DFT results

Calculations on the Ge_Cd defect in B1 CdO (substituted fraction x = 1/16) with optB86b-vdW+U yield a DOS within ~0.4 eV of E_F of 0.065 states/eV per atom.

Calculations on intermetallic Ta₂CrCo₃ [R3̄m] with HISS yield a DOS within ~0.4 eV of E_F of 0.453 states/eV per atom.

Calculations on the W_Hf defect in ordered Hf₀.₅Zr₀.₅N [Pmmn] (substituted fraction x = 1/8) with LDA yield a DOS within ~0.4 eV of E_F of 0.292 states/eV per atom.

With r²SCAN, we obtain for the O_N defect (site 2 of 3) in CHf₄N₅Zr₂ [C2/m] (substituted fraction x = 1/15) a DOS within ~0.4 eV of E_F of 0.274 states/eV per atom.

With vdW-DF3-opt1, we obtain for intermetallic Rh₅CuAl₆ [Immm] a DOS within ~0.4 eV of E_F of 0.355 states/eV per atom.

Calculations on Zn substituting for In in Ba2Mg4InGa3 [P-4m2] (1 in 4) with HISS yield a DOS within ~0.4 eV of E_F of 0.517 states/eV per atom.

Calculations on intermetallic Ti₃Mn₈Al [P3m1] with EV93 yield a DOS within ~0.4 eV of E_F of 1.137 states/eV per atom.

With HSE06, we obtain for a neutral Si vacancy (site 2 of 4) in TaSi2C3 [Cm] (36-atom cell) a DOS within ~0.4 eV of E_F of 0.136 states/eV per atom.

Calculations on the Pt_Pd defect in B2 AlPd (substituted fraction x = 1/16) with r²SCAN yield a DOS within ~0.4 eV of E_F of 0.321 states/eV per atom.

Calculations on Pt₂S₃ (platinum sulfide) [C2/m] with optB88-vdW yield a DOS within ~0.4 eV of E_F of 0.244 states/eV per atom.

Calculations on the neutral Sb_Au defect in Ni₃AuSb₈ (nickel gold antimonide) [R3̄] (48-atom host supercell) with AM05 yield a DOS within ~0.4 eV of E_F of 0.430 states/eV per atom.

Calculations on the neutral Zr_Hf defect in intermetallic Hf₂ZrPd₉ [P4/mmm] (24-atom host supercell) with r²SCAN (remark: doubtful: the average over energy may be far from the value at the Fermi level itself, and can even change the other way) yield a DOS within ~0.4 eV of E_F of 0.608 states/eV per atom.